Relaxed structures from a DFT study of interstitial Ni at the P core of the Lomer edge dislocation in GaP (F-43m)

They can include metastable forms and reference structures, such as a clean host or a free molecule. Learned potentials proposed many of the starting structures, and made any amorphous part.

The defect in the dipole's cell (Ga280NiP280, charge -1, net moment 1 μB), relaxed in r2SCAN:
561
Lattice="19.1433 -19.3605 -1.9294 19.1434 19.3605 1.9258 0 0 15.4207" pbc="T T T"
Ga 19.18 -17.3 -0.002
P 17.382 -15.861 0.001
P 21.195 -15.919 0.001
Ga 19.66 -11.775 0.001
Ga 23.495 -11.808 0.001
Ga 15.908 -11.681 -0.003
Ga 12.146 -11.518 -0.004
P 25.492 -10.46 0.002
P 21.595 -10.391 0.001
P 10.208 -10.263 -0.002
P 14.077 -10.269 -0.002
P 17.819 -10.344 0
Ga 8.295 -6.421 -0.001
Ga 12.118 -6.421 -0.001
Ga 15.869 -6.318 -0.001
Ga 19.589 -6.229 0
Ga 23.452 -6.211 0.001
Ga 27.378 -6.144 0.004
Ga 31.323 -6.144 0.004
P 10.207 -5.166 0
P 6.46 -5.03 0
P 13.953 -5.03 0
P 17.653 -4.847 0
P 21.463 -4.834 0
P 25.349 -4.774 0.002
P 33.352 -4.786 0.006
P 29.347 -4.709 0.007
Ga 29.84 -1.26 0.032
Ga 8.997 -1.195 0
Ga 11.417 -1.195 0
Ga 5.331 -0.794 0.002
Ga 15.083 -0.794 0
Ga 1.481 -0.712 0.003
Ga 18.934 -0.717 0
Ga 22.813 -0.667 0
Ga 26.778 -0.573 0.003
Ga 35.869 -0.643 0.008
Ni 32.067 -0.447 0.045
P 18.791 -18.649 1.926
Ga 21.401 -14.555 1.929
Ga 17.59 -14.511 1.927
P 23.409 -13.204 1.929
P 19.548 -13.14 1.929
P 15.835 -13.005 1.925
Ga 10.207 -8.972 1.925
Ga 14.067 -8.977 1.925
Ga 17.822 -9.005 1.927
Ga 21.599 -9.002 1.929
Ga 25.484 -9.031 1.932
P 8.274 -7.711 1.927
P 12.141 -7.711 1.926
P 15.945 -7.632 1.927
P 19.687 -7.597 1.928
P 23.528 -7.618 1.929
P 27.412 -7.575 1.936
Ga 10.207 -3.886 1.927
Ga 6.578 -3.721 1.928
Ga 13.835 -3.722 1.927
Ga 17.457 -3.489 1.927
Ga 21.27 -3.457 1.927
Ga 25.194 -3.372 1.933
Ga 33.502 -3.376 1.924
Ga 29.384 -3.228 1.923
P 8.452 -2.433 1.928
P 11.962 -2.434 1.928
P 4.923 -2.132 1.929
P 15.49 -2.132 1.928
P 19.272 -2.068 1.928
P 23.118 -2.034 1.925
P 35.575 -2.036 1.923
P 27.106 -1.944 1.946
P 31.64 -1.905 1.871
Ga 7.862 1.829 1.93
Ga 12.552 1.829 1.929
Ga 3.893 2.011 1.931
Ga 16.524 2.01 1.929
Ga 20.382 2.058 1.928
Ga 24.163 2.12 1.924
Ga 34.559 2.105 1.884
Ga 31.013 2.533 1.905
Ga 27.698 2.57 1.918
P 10.208 2.982 1.931
P 5.996 3.329 1.931
P 14.421 3.327 1.93
P 18.368 3.438 1.929
P 22.184 3.493 1.929
P 32.952 3.747 1.918
P 25.754 3.767 1.925
P 29.367 4.096 1.913
Ga 8.27 7.414 1.931
Ga 12.146 7.414 1.931
Ga 16.063 7.552 1.931
Ga 19.9 7.586 1.929
Ga 23.649 7.685 1.926
Ga 27.413 7.844 1.923
P 10.208 8.879 1.932
P 14.067 8.899 1.932
P 17.964 8.968 1.93
P 21.737 9.019 1.927
P 25.482 9.092 1.925
Ga 23.687 13.045 1.926
Ga 16.107 13.146 1.932
Ga 19.965 13.135 1.929
P 18.092 14.528 1.931
P 21.903 14.514 1.928
Ga 12.146 -11.52 3.849
Ga 35.867 -0.675 3.849
Ga 31.941 -0.597 3.822
P 34.056 0.793 3.84
P 28.227 1.278 3.841
P 30.47 1.269 3.842
Ga 33.044 5.072 3.842
Ga 29.357 5.347 3.839
P 27.423 6.558 3.847
P 31.287 6.559 3.848
Ga 19.168 -17.307 3.854
P 17.367 -15.871 3.855
P 21.185 -15.923 3.856
Ga 19.658 -11.776 3.856
Ga 23.494 -11.809 3.858
Ga 15.906 -11.682 3.852
P 25.491 -10.463 3.859
P 21.593 -10.392 3.856
P 10.209 -10.264 3.852
P 14.076 -10.269 3.853
P 17.818 -10.345 3.855
Ga 8.295 -6.42 3.854
Ga 12.118 -6.421 3.854
Ga 15.869 -6.317 3.854
Ga 19.59 -6.227 3.855
Ga 23.449 -6.215 3.857
Ga 27.381 -6.129 3.86
Ga 31.325 -6.129 3.861
P 10.207 -5.166 3.855
P 6.46 -5.029 3.856
P 13.953 -5.03 3.855
P 17.654 -4.846 3.855
P 21.464 -4.833 3.855
P 25.348 -4.779 3.856
P 33.353 -4.782 3.858
P 29.35 -4.671 3.86
Ga 8.996 -1.194 3.856
Ga 11.416 -1.194 3.856
Ga 5.325 -0.794 3.857
Ga 15.085 -0.795 3.856
Ga 1.469 -0.716 3.856
Ga 18.939 -0.718 3.856
Ga 22.823 -0.673 3.854
Ga 26.758 -0.585 3.854
P 7.427 0.512 3.857
P 12.985 0.512 3.857
P 3.523 0.663 3.857
P 16.889 0.663 3.856
P 20.761 0.711 3.856
P 24.641 0.789 3.856
Ga 10.208 4.449 3.859
Ga 6.154 4.712 3.858
Ga 14.261 4.711 3.858
Ga 18.158 4.805 3.857
Ga 21.971 4.851 3.856
Ga 25.657 5.086 3.851
P 8.249 5.967 3.859
P 12.167 5.967 3.859
P 16.15 6.155 3.858
P 20.012 6.218 3.857
P 23.72 6.361 3.854
Ga 10.208 10.324 3.862
Ga 14.075 10.33 3.862
Ga 17.959 10.358 3.859
Ga 21.734 10.359 3.855
Ga 25.49 10.386 3.853
P 16.03 11.74 3.861
P 23.612 11.729 3.854
P 12.145 11.786 3.866
P 19.869 11.764 3.857
Ga 18.279 15.908 3.857
Ga 22.097 15.873 3.855
P 20.283 17.293 3.855
P 18.786 -18.651 5.784
Ga 21.396 -14.558 5.784
Ga 17.584 -14.515 5.782
P 23.406 -13.206 5.784
P 19.543 -13.144 5.783
P 15.833 -13.004 5.78
Ga 10.207 -8.973 5.78
Ga 14.067 -8.976 5.78
Ga 17.822 -9.004 5.782
Ga 21.598 -9.003 5.784
Ga 25.486 -9.029 5.786
P 8.274 -7.711 5.781
P 12.141 -7.711 5.781
P 15.945 -7.632 5.782
P 19.687 -7.597 5.783
P 23.529 -7.619 5.785
P 27.416 -7.569 5.788
Ga 10.206 -3.886 5.783
Ga 6.576 -3.721 5.783
Ga 13.836 -3.721 5.783
Ga 17.463 -3.488 5.782
Ga 21.284 -3.457 5.782
Ga 25.225 -3.378 5.782
Ga 33.476 -3.381 5.782
Ga 29.362 -3.233 5.781
P 8.45 -2.433 5.783
P 11.962 -2.433 5.784
P 4.918 -2.133 5.785
P 15.494 -2.133 5.783
P 19.281 -2.069 5.783
P 23.141 -2.037 5.782
P 35.556 -2.036 5.782
P 27.15 -1.933 5.782
P 31.554 -1.932 5.775
Ga 7.858 1.828 5.785
Ga 12.553 1.829 5.785
Ga 3.885 2.009 5.785
Ga 16.526 2.009 5.784
Ga 20.385 2.056 5.784
Ga 24.168 2.116 5.783
Ga 34.53 2.108 5.772
Ga 27.702 2.56 5.768
Ga 31.001 2.554 5.767
P 10.207 2.981 5.786
P 5.991 3.327 5.785
P 14.422 3.327 5.785
P 18.37 3.437 5.785
P 22.187 3.491 5.784
P 25.758 3.762 5.778
P 32.942 3.758 5.775
P 29.353 4.107 5.771
Ga 8.27 7.413 5.788
Ga 12.146 7.413 5.788
Ga 16.064 7.551 5.787
Ga 19.9 7.586 5.785
Ga 23.649 7.685 5.781
Ga 27.415 7.841 5.775
P 10.207 8.878 5.789
P 14.067 8.898 5.789
P 17.964 8.967 5.787
P 21.738 9.019 5.783
P 25.484 9.091 5.779
Ga 23.686 13.046 5.782
Ga 16.108 13.146 5.79
Ga 19.964 13.135 5.785
P 18.091 14.528 5.784
P 21.902 14.515 5.783
Ga 19.167 -17.307 7.714
P 17.367 -15.869 7.711
P 21.185 -15.924 7.711
Ga 19.658 -11.776 7.709
Ga 23.494 -11.809 7.711
Ga 15.907 -11.68 7.708
Ga 12.146 -11.517 7.706
P 25.492 -10.461 7.713
P 21.593 -10.393 7.71
P 10.207 -10.262 7.707
P 14.076 -10.268 7.707
P 17.819 -10.344 7.709
Ga 8.294 -6.421 7.71
Ga 12.118 -6.421 7.709
Ga 15.87 -6.317 7.709
Ga 19.592 -6.227 7.71
Ga 23.451 -6.212 7.711
Ga 27.383 -6.128 7.714
Ga 31.323 -6.129 7.716
P 10.206 -5.166 7.71
P 6.459 -5.03 7.711
P 13.954 -5.03 7.71
P 17.655 -4.846 7.71
P 21.467 -4.832 7.71
P 25.354 -4.775 7.712
P 33.346 -4.773 7.718
P 29.353 -4.658 7.717
Ga 8.995 -1.194 7.711
Ga 11.416 -1.194 7.711
Ga 5.322 -0.795 7.713
Ga 15.087 -0.795 7.711
Ga 1.465 -0.718 7.713
Ga 18.943 -0.719 7.711
Ga 22.83 -0.675 7.71
Ga 35.865 -0.676 7.712
Ga 26.783 -0.585 7.71
Ga 31.92 -0.588 7.712
P 7.425 0.511 7.712
P 12.986 0.511 7.712
P 3.519 0.662 7.713
P 16.892 0.662 7.711
P 20.767 0.709 7.711
P 24.653 0.782 7.71
P 34.045 0.784 7.71
P 28.23 1.286 7.702
P 30.471 1.284 7.703
Ga 10.207 4.448 7.714
Ga 6.152 4.711 7.713
Ga 14.261 4.711 7.713
Ga 18.159 4.804 7.712
Ga 21.971 4.851 7.711
Ga 25.66 5.084 7.705
Ga 33.04 5.078 7.704
Ga 29.351 5.352 7.7
P 8.248 5.966 7.715
P 12.166 5.966 7.715
P 16.15 6.154 7.714
P 20.012 6.218 7.712
P 23.722 6.359 7.708
P 27.42 6.563 7.704
P 31.283 6.561 7.704
Ga 10.208 10.326 7.716
Ga 14.074 10.332 7.717
Ga 17.959 10.358 7.715
Ga 21.733 10.36 7.71
Ga 25.49 10.386 7.706
P 16.03 11.741 7.718
P 23.612 11.729 7.708
P 12.142 11.792 7.718
P 19.868 11.766 7.712
Ga 18.269 15.905 7.711
Ga 22.091 15.873 7.711
P 20.273 17.292 7.711
P 18.791 -18.648 9.643
Ga 21.4 -14.556 9.638
Ga 17.59 -14.51 9.639
P 23.409 -13.205 9.638
P 19.548 -13.14 9.636
P 15.836 -13.002 9.635
Ga 10.207 -8.973 9.636
Ga 14.067 -8.977 9.636
Ga 17.822 -9.005 9.637
Ga 21.599 -9.003 9.637
Ga 25.487 -9.027 9.64
P 8.273 -7.711 9.637
P 12.141 -7.712 9.636
P 15.945 -7.633 9.637
P 19.688 -7.597 9.637
P 23.529 -7.618 9.637
P 27.418 -7.565 9.643
Ga 10.206 -3.886 9.638
Ga 6.576 -3.721 9.638
Ga 13.836 -3.722 9.638
Ga 17.463 -3.489 9.638
Ga 21.284 -3.457 9.639
Ga 25.225 -3.377 9.64
Ga 33.474 -3.375 9.65
P 8.45 -2.433 9.638
P 11.962 -2.434 9.638
P 4.918 -2.133 9.64
P 15.494 -2.133 9.638
P 19.281 -2.069 9.638
P 23.141 -2.037 9.639
P 35.555 -2.034 9.644
P 27.15 -1.932 9.64
Ga 7.858 1.828 9.64
Ga 12.553 1.828 9.639
Ga 3.885 2.009 9.641
Ga 16.526 2.009 9.639
Ga 20.385 2.055 9.638
Ga 24.168 2.116 9.636
Ga 34.53 2.11 9.646
Ga 27.7 2.564 9.633
Ga 30.999 2.561 9.634
P 10.207 2.981 9.64
P 5.99 3.327 9.64
P 14.422 3.326 9.64
P 18.37 3.437 9.639
P 22.187 3.491 9.637
P 25.757 3.764 9.633
P 32.942 3.761 9.633
P 29.35 4.111 9.63
Ga 8.27 7.414 9.642
Ga 12.146 7.414 9.642
Ga 16.063 7.552 9.641
Ga 19.899 7.586 9.64
Ga 23.648 7.686 9.633
Ga 27.412 7.847 9.631
P 10.208 8.88 9.644
P 14.066 8.9 9.644
P 17.964 8.968 9.643
P 21.736 9.02 9.636
P 25.48 9.094 9.633
Ga 23.686 13.045 9.636
Ga 19.963 13.136 9.64
Ga 16.106 13.15 9.644
P 18.088 14.531 9.642
P 21.9 14.515 9.638
Ga 29.362 -3.229 9.651
P 31.552 -1.925 9.655
Ga 19.176 -17.299 11.571
P 17.379 -15.859 11.564
P 21.193 -15.92 11.566
Ga 19.66 -11.775 11.565
Ga 23.495 -11.809 11.565
Ga 15.907 -11.681 11.565
Ga 12.146 -11.518 11.563
P 25.492 -10.462 11.565
P 21.595 -10.391 11.565
P 10.208 -10.263 11.563
P 14.077 -10.269 11.563
P 17.819 -10.344 11.565
Ga 8.295 -6.421 11.565
Ga 12.118 -6.422 11.564
Ga 15.87 -6.318 11.564
Ga 19.59 -6.228 11.565
Ga 23.449 -6.215 11.565
Ga 27.385 -6.123 11.571
Ga 31.324 -6.12 11.573
P 10.207 -5.166 11.565
P 6.46 -5.03 11.566
P 13.953 -5.031 11.565
P 17.654 -4.846 11.565
P 21.465 -4.833 11.566
P 25.349 -4.778 11.567
P 33.346 -4.763 11.585
P 29.354 -4.654 11.582
Ga 8.995 -1.194 11.566
Ga 11.416 -1.195 11.566
Ga 5.324 -0.795 11.568
Ga 15.085 -0.795 11.566
Ga 1.468 -0.716 11.571
Ga 18.939 -0.718 11.566
Ga 22.823 -0.672 11.566
Ga 35.865 -0.67 11.577
Ga 26.76 -0.581 11.566
Ga 31.938 -0.58 11.604
P 7.427 0.511 11.568
P 12.985 0.511 11.567
P 3.522 0.663 11.569
P 16.889 0.663 11.566
P 20.762 0.71 11.566
P 24.641 0.79 11.564
P 34.056 0.8 11.58
P 28.225 1.284 11.559
P 30.468 1.283 11.559
Ga 10.208 4.448 11.568
Ga 6.154 4.711 11.568
Ga 14.261 4.711 11.568
Ga 18.158 4.804 11.566
Ga 21.97 4.851 11.564
Ga 25.654 5.09 11.557
Ga 33.044 5.08 11.563
Ga 29.35 5.361 11.556
P 8.249 5.966 11.568
P 12.166 5.966 11.569
P 16.149 6.154 11.568
P 20.011 6.218 11.566
P 23.717 6.364 11.56
P 27.416 6.567 11.558
P 31.285 6.563 11.559
Ga 10.209 10.328 11.571
Ga 14.073 10.335 11.571
Ga 17.957 10.361 11.57
Ga 21.733 10.359 11.565
Ga 25.49 10.385 11.563
P 16.027 11.747 11.573
P 23.611 11.729 11.564
P 12.142 11.796 11.574
P 19.868 11.766 11.567
Ga 18.268 15.907 11.571
Ga 22.091 15.873 11.567
P 20.273 17.292 11.568
P 18.81 -18.645 13.495
Ga 21.402 -14.554 13.494
Ga 17.594 -14.507 13.493
P 23.411 -13.203 13.494
P 19.551 -13.137 13.493
P 15.835 -13.005 13.492
Ga 10.207 -8.973 13.491
Ga 14.067 -8.977 13.491
Ga 17.822 -9.005 13.492
Ga 21.599 -9.002 13.493
Ga 25.484 -9.03 13.492
P 8.273 -7.711 13.492
P 12.141 -7.712 13.492
P 15.945 -7.633 13.492
P 19.687 -7.597 13.493
P 23.529 -7.618 13.494
P 27.413 -7.573 13.492
Ga 10.207 -3.887 13.493
Ga 6.578 -3.721 13.493
Ga 13.835 -3.722 13.493
Ga 17.457 -3.489 13.493
Ga 21.271 -3.457 13.494
Ga 25.195 -3.373 13.491
Ga 33.494 -3.352 13.523
Ga 29.368 -3.205 13.527
P 8.452 -2.433 13.493
P 11.962 -2.434 13.493
P 4.922 -2.133 13.496
P 15.49 -2.133 13.494
P 19.272 -2.068 13.494
P 23.12 -2.034 13.496
P 35.578 -2.029 13.508
P 27.103 -1.938 13.48
Ga 7.862 1.829 13.495
Ga 12.552 1.829 13.494
Ga 3.891 2.011 13.496
Ga 16.523 2.01 13.494
Ga 20.381 2.058 13.493
Ga 24.162 2.12 13.496
Ga 34.552 2.114 13.536
Ga 27.69 2.579 13.476
Ga 31.003 2.568 13.483
P 10.208 2.982 13.495
P 5.995 3.328 13.495
P 14.421 3.327 13.495
P 18.367 3.438 13.494
P 22.182 3.493 13.492
P 25.746 3.773 13.483
P 32.952 3.759 13.486
P 29.35 4.116 13.48
Ga 8.27 7.413 13.496
Ga 12.146 7.413 13.496
Ga 16.064 7.551 13.495
Ga 19.9 7.585 13.494
Ga 23.648 7.685 13.491
Ga 27.413 7.843 13.489
P 10.208 8.878 13.496
P 14.067 8.898 13.496
P 17.964 8.967 13.495
P 21.737 9.019 13.492
P 25.482 9.092 13.491
Ga 23.686 13.045 13.492
Ga 19.963 13.136 13.495
Ga 16.103 13.156 13.502
P 18.091 14.531 13.499
P 21.901 14.515 13.494
P 31.646 -1.847 13.581
P 7.431 0.512 15.423
P 12.984 0.512 15.422
P 3.532 0.665 15.424
P 16.886 0.664 15.421
P 20.755 0.712 15.421
P 24.632 0.79 15.42
P 34.047 0.777 15.416
P 30.528 1.25 15.384
P 28.228 1.319 15.4
Ga 10.208 4.449 15.423
Ga 6.155 4.712 15.423
Ga 14.261 4.711 15.423
Ga 18.158 4.805 15.422
Ga 21.97 4.851 15.421
Ga 25.658 5.086 15.417
Ga 33.041 5.075 15.416
Ga 29.353 5.352 15.412
P 8.25 5.968 15.424
P 12.167 5.967 15.424
P 16.149 6.155 15.423
P 20.011 6.219 15.422
P 23.72 6.361 15.419
P 27.42 6.562 15.417
P 31.285 6.561 15.415
Ga 10.208 10.325 15.424
Ga 14.075 10.331 15.423
Ga 17.959 10.358 15.423
Ga 21.734 10.359 15.42
Ga 25.49 10.385 15.418
P 16.03 11.741 15.424
P 23.612 11.729 15.419
P 12.145 11.787 15.422
P 19.869 11.765 15.422
Ga 18.279 15.91 15.427
Ga 22.097 15.873 15.422
P 20.283 17.294 15.424
